First-principles data

- bare hexagonal La2O3(0001), ordered monolayer of the carboxylic acid C9H18O2 (R-COOH → RCOO* + H*, R = octyl, H* on a surface anion), 3.74 molecules per nm², 2 per cell: BEEF-vdW on rev-vdW-DF2 geometries (remark: not checked against measurements; includes a rearrangement of the surface) energy of reaction per attached molecule starting from the unfunctionalised substrate and the gas (negative if downhill) -2.00 eV
- bond scission in Ni(CH2CHCH2)2* yielding Ni(CH2CHCH2)(CH2CHCH)* + H* on Si-terminated NiSi2(111) after adsorption of an additional 15.6 Si atoms nm⁻², supercell area of 1.15 nm²: r2SCAN+rVV10//rev-vdW-DF2 (remark: the same calculation in rev-vdW-DF2 missed its lab check on clean surfaces' barriers; the surface itself rearranges; the layer rearranges into a higher form than its reference, and a lower one may exist) activation energy (Ea) relative to the adsorbed reactant state 1.38 eV, transition-state level on the energy profile, with the gas-phase reactant as zero -0.67 eV, ETS(covered) − ETS(clean), both relative to the gas phase 1.12 eV
- hydrolysis of the Si–N linkage of the Si(NH2)2-NH moiety in a ring-shaped silicon nitride model cluster, Si(NH2)2NH(SiH2NH)3, in water with H3O⁺ acting as the acid, associative pathway, 3 additional explicit waters, etchant concentration 1 mol/L: ωB97M-V/SMD//B3LYP-D4 (remark: this method missed its lab check) ΔGRC relative to isolated reactants (T = 25 °C) -16.0 kJ/mol, free energy of the Si–O bond-forming transition state TS1 relative to the isolated reactants at 25 °C 2.9 kJ/mol, ΔG(INT1, adduct) at 25 °C relative to separated reactants -9.7 kJ/mol, ΔG(separated reactants → TS2) at 25 °C (H transfer) -5.7 kJ/mol, Gibbs free energy of the second intermediate (adduct) relative to the separated reactants at 25 °C -16.6 kJ/mol, relative free energy of TS3 (2 H transfers, 25 °C, isolated reactants = 0) 7.7 kJ/mol
- bare C54-phase TiSi2(001), C atom (in C3H8N; bonded to 2 H, N and C) of reacted Ti(NEtMe)4 (split into C9H24N3Ti (on Si and Ti) and C3H8N (on Ti)), surface coverage 0.64 nm⁻²: PBEsol ΔSCF on r2SCAN+rVV10 geometries (remark: its lab check passed, but had no case like this; the thin slab distorts; the surface is metastable, as it has a lower form; other products may be lower) C 1s binding energy (referenced to the Fermi level, calibrated to one measured line) 285.51 eV
- interstitial H near the interface of amorphous HfO2 on monolayer WS2, 4.3 Å into the amorphous HfO2 from interface 1, bonded to 1 Hf + 1 O at charge +1, bonded to 2 Hf at charge -1: r2SCAN+rVV10 (remark: one site in one model; one charge is only metastable; the same calculation in HSE06 missed its lab check) defect level (+1/0) above the valence band edge of monolayer WS2 3.79 eV
- β-Ga2O3 (C2/m), Hf on Ga's site next to Li on Ga's site, charge 0, spin 1/2, on the Ga site with 6 O at a mean 2.00 Å and the Ga site with 6 O at a mean 2.00 Å, about C1 symmetry: DD-PBE0 on HSE06 geometries total net spin on gallium atoms -0.01 electrons, total net spin on hafnium atoms 0.00 electrons, total net spin on lithium atoms 0.00 electrons, total net spin on oxygen atoms 1.01 electrons
- non-crystalline Ga-Zn oxide of metal composition Ga:Zn = 5:1, Zn atom (bonded to 4 O at 1.93 to 2.06 Å), defect-free quenched configuration #5: LAK on r2SCAN geometries (remark: such values missed their lab check; a learned potential made the glass) ⁶⁷Zn NMR quadrupolar coupling parameter C_Q 25.7 MHz
- a C vacancy near the interface of SiO2 on 4H-SiC(1-100), 1.2 Å into the 4H-SiC from interface 2, at a site bonded to 4 Si: r²SCAN (remark: one site in one model; a metastable level in HSE06; not converged with the cell's size; the same calculation in HSE06 missed its lab check) ε(+2/+1) − E_VBM, 4H-SiC 1.02 eV
- monoclinic HfO2 (P21/c), N-Ti pair (N(i)–Ti(Hf)), charge 0, spin 1/2, about C1 symmetry, nucleus: Ti with 7 O at 1.94 to 2.54 Å and 1 N at 2.04 Å, part of the defect, 2.04 Å from the atom with the most spin: HSE06 (remark: transition-metal guests' couplings missed their lab check; this charge is never the stable one; much of the isotropic part may be the PAW potential's error; the orbital term is left out, and may be large) principal titanium-47 hyperfine parameter closest to zero 1.04 MHz, principal titanium-47 hyperfine parameter of intermediate magnitude 2.03 MHz, ⁴⁷Ti principal hyperfine coupling constant (largest in magnitude) 2.69 MHz, core-polarization contribution to the ⁴⁷Ti isotropic hyperfine coupling -2.73 MHz
- non-crystalline GeO2, one triplet O2 molecule, at one cell's bottleneck, in a ring of 8 Ge and 8 O atoms, centred 2.1 Å from the nearest atom of the undisturbed glass, closest contact O to O 2.54 Å, at the transition state: r2SCAN+rVV10 (remark: a learned potential made the glass; the search can miss sites where the gas takes an electron or reacts) QTAIM charge of the molecule -0.04 e, retained fraction of the free molecule's spin moment, m/m_free 0.98, intramolecular bond length 1.222 angstrom, max. atomic displ. (host atoms) 0.45 angstrom, strain energy stored in the glass 0.26 eV
- amorphous In-Ga-Zn oxide (In:Ga:Zn = 1:3:2), O atom (bonded to 2 Ga and 1 Zn; to 2 Ga and 2 Zn without the defect; 1.65 Å from the defect) at an O vacancy (charge +2; the missing O was bonded to 2 Ga and 1 Zn; nearest metals Ga at 1.9 Å, Zn at 2.6 Å, Ga at 2.6 Å, Ga at 3.3 Å and Zn at 3.4 Å): r²SCAN (remark: not checked against measurements; a learned potential made the glass; without the cell's charged background, about 0.2 eV higher per unit of positive charge; with the core hole its sign may differ) initial-state O 1s core-level binding energy shift relative to the O average in the defect-free film 0.58 eV, initial-state O 1s core-level binding energy shift relative to the same atom in the defect-free structure -0.05 eV
- amorphous In-Zn oxide (In:Zn = 1:2), Zn atom (bonded to 3 O and 1 H; to 4 O without the defect; 1.73 Å from the defect) at an O vacancy with one H 3.9 Å away (charge -1; as H on metal; the missing O was bonded to 1 In and 3 Zn; the metals nearest to the vacant site are In at 1.7 Å, Zn at 1.8 Å, In at 2.4 Å, In at 2.5 Å and Zn at 3.2 Å): LAK on r2SCAN geometries (remark: such values missed their lab check; a learned potential made the glass; it may ionize in a larger cell; metals trap two of the electrons, and in HSE06 such forms are almost never as stable as charge +1; includes a lasting rearrangement of the glass) ⁶⁷Zn NMR quadrupolar coupling parameter C_Q 19.5 MHz
- amorphous SiC:H with a hydrogen content of 42 at.% (simulation cell Si40C44H60), reaction Si-H + CH3OH → Si-OCH3 + H2 of one molecule with one Si-H bond, H bound to 1 Si is displaced from Si with 1 H and 3 C ligands, at a single representative 1.49 Å bond: r2SCAN+rVV10 (remark: not checked against measurements; the glass is a bond-switching model) energy of the molecular precursor state relative to the gas-phase molecule plus the empty glass 0.56 eV
- non-crystalline In-Zn oxide of metal composition In:Zn = 2:1, O atom (bonded to 3 In and 1 Zn; 3.99 Å from the defect) at interstitial H (charge -1; as a hydroxyl; nearest metals Zn at 2.4 Å, In at 2.8 Å, In at 2.9 Å, In at 3.0 Å and In at 3.1 Å): r²SCAN (remark: such values missed their lab check; a learned potential made the glass; metals trap two of the electrons, and in HSE06 such forms are almost never as stable as charge +1) electric quadrupole coupling constant C_Q of the O-17 nucleus 2.15 MHz, quadrupolar asymmetry 0.12
- amorphous 10:1:1 indium-gallium-zinc oxide, In atom (bonded to 5 O; to 6 O without the defect; 3.87 Å from the defect) at interstitial H (charge -1; as H on metal; nearest metals In at 1.7 Å, Zn at 2.2 Å, Ga at 3.0 Å, In at 3.1 Å and In at 3.5 Å): LAK on r2SCAN geometries (remark: such values missed their lab check, which had only other elements; a learned potential made the glass; usually not the lowest form at this charge; includes a lasting rearrangement of the glass; the sign means little, as η is near 1) ¹¹⁵In quadrupolar coupling constant C_Q -331 MHz
- Ru (Fm-3m), under a sustained equitriaxial tensile stress of 2 GPa: RPBE a 3.838 angstrom
- H2 adsorbed on the hydroxylated bixbyite Y2O3 (111) surface (3.1 bridging OH nm⁻²), molecularly adsorbed at 0.52 per nm²: HSE06-D3//r2SCAN+rVV10 (remark: not checked against measurements) adsorbate binding energy Eb (more negative = stronger binding) -0.15 eV
- m-ZrO2, Ga-Cl pair (Ga(Zr)–Cl(O)), charge +1, spin 1/2, on the O site with 3 Zr at a mean 2.09 Å, about C1 symmetry, nucleus: Ga with 4 O at 1.89 to 2.07 Å and 1 Cl at 2.34 Å, part of the defect, 2.57 Å from the atom with the most spin: DD-PBE0 on HSE06 geometries (remark: this charge is never the stable one) e²qQ/h for ⁶⁹Ga -15.5 MHz, spin density integrated over the atom's Voronoi cell 0.000 electrons
- amorphous In-Ga-Zn oxide (In:Ga:Zn = 5:1:3), O atom (neighbours Zn at 2.00 Å (which has 4 O), In at 2.11 Å (5 O), Zn at 2.15 Å (4 O), In at 2.22 Å (5 O); 3.76 Å from the defect) at an O vacancy holding one H (charge -1; as H on metal; the missing O was bonded to 2 In and 2 Zn; nearest metals In at 1.6 Å, In at 2.0 Å, Zn at 2.1 Å, Zn at 3.2 Å and Zn at 3.5 Å): HSE06 on r2SCAN geometries (remark: such values missed their lab check; a learned potential made the glass; metals trap two of the electrons, and in HSE06 such forms are almost never as stable as charge +1) electric quadrupole coupling constant C_Q of the O-17 nucleus 2.88 MHz, quadrupolar asymmetry 0.88
- hydroxylated w-ZnO(0001) with a bridging OH coverage of 5.6 nm⁻², surface O atom (bonded to 2 Zn, and to Al of the adsorbate; 0.2 Å above the adsorbate-free surface's top heavy atom) beside the adsorbed product of the step O-H* + AlMe2(OiPr) → O-AlMe(OiPr)* + CH4, surface coverage 0.92 nm⁻²: PBEsol ΔSCF on r2SCAN+rVV10 geometries (remark: its lab check passed, but had no case like this; the slab has an unscreened polarization field; the slab's own field lowers the top's lines by roughly 0.2 eV against the substrate's; the product may have lower forms) O 1s core ionization energy (relative to the vacuum level of the surface with no adsorbate, calibrated using one experimental peak) 532.62 eV, O 1s chemical shift referenced to the substrate's own O 1s line -0.90 eV
- WC (P-6m2), K dissolved, chemical-potential range limited by precipitation of the pure elements or by vacancies forming spontaneously, without other compounds as competing phases: PBEsol on r2SCAN geometries (remark: the same calculation in r2SCAN missed its lab check; may not be converged with the cell's size; this route is in doubt) Q (V_W mechanism, equilibrium, W-rich, from the most stable site) 8.78 eV, activation energy for W-vacancy-mediated diffusion at equilibrium under C-rich conditions, referenced to the most stable site 8.29 eV
- non-crystalline In-Ga oxide of metal composition In:Ga = 2:1, O atom (bonded to 1 In and 2 Ga at 1.88 to 2.14 Å), defect-free quenched configuration #4: r2SCAN with semicore states (remark: such values missed their lab check; a learned potential made the glass) electric quadrupole coupling constant C_Q of the O-17 nucleus 3.72 MHz
- Al7BN8 (Cm), Be on Al's site, an ordered alloy, on the 4b site with 4 N neighbours at a mean 1.90 Å: DD-RSH-CAM minimum Be–N interatomic distance in charge state -1 1.74 angstrom, off-center displacement of Be (charge state -1) 0.08 angstrom
- β-Si3N4(0001) with NH2 and NH coverages of 6.0 and 6.0 nm⁻², band of the wag of NH2 bonded to Hf (mixed with the bend of NH bonded to Hf and Si; one mode per cell) at the reacting site after the step N-H* + N-Hf(NH2)3* → (N)2Hf(NH2)2* + NH3 (earlier: HfCl4 binds at N-H and loses Cl as HCl, then NH3 replaces the grafted group's Cl with NH2, releasing HCl (three times)), 1.5 nm² surface cell: r2SCAN+rVV10 (remark: such values missed their lab check in r2SCAN+rVV10; the product may have lower forms; less sure, as it couples to atoms that were held) ν̃_harm 431 1/cm, harmonic wavenumber after deuteration (H → D) 337 1/cm